| Compound | Space group | System | Functional | Remark | Result |
|---|---|---|---|---|---|
| Ta3Nb5N8 | P3m1 | uniaxial [0001] strain of +0.5% | r2SCAN meta-GGA | - | a 2.946 angstrom; unit-cell edge length c 23.17 angstrom; mass per unit volume 10.68 g cm⁻³; mean distance to the closest neighbouring atom 2.230 angstrom; smallest first-neighbour distance of nitrogen 2.226 angstrom; longest N–neighbour distance in the first coordination sphere 2.242 angstrom |
| Y2Ni2SiTe | R3m | -1% biaxial strain parallel to (0001) | DFT-LDA | - | a 4.244 angstrom; unit-cell edge length c 21.53 angstrom; mass per unit volume 6.687 g cm⁻³; mean distance to the closest neighbouring atom 2.556 angstrom; smallest first-neighbour distance of yttrium 2.449 angstrom; longest Y–neighbour distance in the first coordination sphere 3.134 angstrom |
| Mg4As2Se | P-6m2 | - | r2SCAN meta-GGA | - | a 4.498 angstrom; unit-cell edge length c 10.84 angstrom; mass per unit volume 2.851 g cm⁻³; mean distance to the closest neighbouring atom 2.534 angstrom |
| HfZrO4 (HZO) | P2_1/m | -1% biaxial strain parallel to (001) | DFT (PBEsol) | - | a 5.102 angstrom; unit-cell parameter b 3.535 angstrom; unit-cell edge length c 7.194 angstrom; mass per unit volume 8.543 g cm⁻³; mean distance to the closest neighbouring atom 2.065 angstrom; smallest first-neighbour distance of hafnium 2.055 angstrom |
| ScYLu2O6 | R32 | - | DFT (PBEsol) | doubtful | a 5.681 angstrom; unit-cell edge length c 14.18 angstrom; smallest first-neighbour distance of lutetium 2.144 angstrom; longest Lu–neighbour distance in the first coordination sphere 2.192 angstrom |
| K2Bi2Cr2O7 | C2/m | - | PBE+U | - | a 10.14 angstrom; unit-cell parameter b 6.375 angstrom; unit-cell edge length c 8.283 angstrom; β (conventional cell) 91.00 degrees |
| ScBSe3 | I-4m2 | - | DFT (PBE) | - | a 3.624 angstrom; unit-cell edge length c 15.71 angstrom; mass per unit volume 4.710 g cm⁻³; mean distance to the closest neighbouring atom 2.323 angstrom; smallest first-neighbour distance of boron 2.163 angstrom; longest B–neighbour distance in the first coordination sphere 2.163 angstrom |
| ScIn2GaN4 | Cm | -1% biaxial strain in the (001) plane | DFT (PBEsol) | - | a 12.40 angstrom; unit-cell parameter b 3.394 angstrom; unit-cell edge length c 5.967 angstrom; mass per unit volume 5.960 g cm⁻³; mean distance to the closest neighbouring atom 2.030 angstrom; smallest first-neighbour distance of scandium 2.046 angstrom |